Calculated properties

glassy InGaZnO₄, 11 O atoms (those within 4 Å of the defect) at an O vacancy (charge 0; the missing O was bonded to 1 In, 1 Ga and 1 Zn; nearest metals In at 1.6 Å, Ga at 1.6 Å, Zn at 2.7 Å, Zn at 3.1 Å and Ga at 3.4 Å) / r2SCAN (remark: not checked against measurements; a learned potential made the glass) / mean initial-state O 1s binding-energy shift (relative to the same atoms without the defect): -0.01 eV
a-In-Zn-O (cation ratio In:Zn = 1:3), Zn atom (bonded to 4 O; 3.65 Å from the defect) at an O vacancy (charge +2; the missing O was bonded to 3 In and 1 Zn; nearest metals Zn at 1.7 Å, In at 2.6 Å, In at 2.7 Å, In at 2.8 Å and Zn at 3.2 Å) / r2SCAN (remark: such values missed their lab check; a learned potential made the glass; includes a lasting rearrangement of the glass; the sign means little, as η is near 1) / quadrupole coupling C_Q of ⁶⁷Zn: 15.4 MHz / field-gradient asymmetry η: 0.98
gas-phase dissociative electron attachment e⁻ + Si(NEt2)(OMe)3 → Si(OMe)3⁻ + NEt2 / PBE0-D3(BJ)//ωB97X-D3(BJ) (remark: not checked against measurements) / thermochemical threshold energy at 0 K: 2.82 eV
gaseous BCl3(OH2), name: aquatrichloroboron / B2GP-PLYP-D3(BJ)//ωB97X-D3(BJ) (remark: not checked against measurements) / vertical ionization energy: 10.69 eV / adiabatic ionization energy: 10.20 eV / adiabatic electron affinity (the anion is in loosely held pieces): 1.00 eV / anion vertical detachment energy (the anion is in loosely held pieces): 5.74 eV
(413) twin boundary of C11b-WSi₂ / r2SCAN (remark: not checked against measurements) / work of separation: 3.23 J/m²
gaseous SbFBr, name: bromofluoroantimony / ωB97X-D3(BJ) / Sb-F distance: 1.913 Å / Sb-Br distance: 2.462 Å / Br-Sb-F angle: 97 degrees
wurtzite GaN (P6₃mc), B_Ga defect, neutral / HSE06 (remark: from a small supercell, whose images affect the defect strongly) / on-site force constant of B (softest direction): 16.8 eV/Å² / on-site force constant of B (intermediate direction): 16.9 eV/Å² / on-site force constant of B (stiffest direction): 16.9 eV/Å²
dissociation step *Mo(C₆H₆)(CO)₃ → *Mo(CO)₃ + *C₆H₆ on O/Mo(110) with 11.4 O atoms per nm² already on the surface, 1.75 nm² cell / RPBE//rev-vdW-DF2 (remark: the layer has a lower arrangement that the search missed; the surface itself rearranges; the layer rearranges into a higher form than its reference, and a lower one may exist; only an estimate, as no saddle converged; the clean surface's cell may differ in width; the clean surface's value is doubtful) / energy of the transition state less that on the clean surface, both relative to the gas: 5.26 eV
gas-phase dissociative ionization e⁻ + GaMeF2 → GaF2⁺ + CH3 + 2 e⁻ / CCSD(T)//ωB97X-D3(BJ) (remark: not checked against measurements) / thermochemical threshold energy at 0 K: 12.60 eV
asymmetric 52.2° grain boundary (3 -4 0)/(2 -11 10) (Σ75) in fcc Ir / r2SCAN / radius of the largest interstitial hole, to the nearest nucleus: 2.28 Å
*CH₂CNCH₂ → *CH₂CN + *CH₂ on the Si-terminated (111) facet of NiSi₂ / optB88-vdW//rev-vdW-DF2 (remark: not checked against measurements) / reaction energy (each species adsorbed separately): -0.02 eV
TaNiGe (Pnma), r2SCAN structure, axes b < a < c / LAK / ballistic conductance per area (across the (111) plane): 0.376 ×10¹⁵ S/m²